Calculated properties

According to VASP (PBE, half hole), the F–Si(O)(O)–O–Si(O)–CH3 dimer under −1% strain has an O 1s CLS of -0.04 eV and a Si(2p) core-electron binding energy shift at the right atom of 1.72 eV.
At the Quantum ESPRESSO (PBE, equivalent core) level, H–Si(NH)–CH2–Si–OCH3 dimers (ε = +1.5%) shows an O 1s CLS of 0.08 eV and a 2p core-level shift (CLS) of the left silicon atom of 0.83 eV.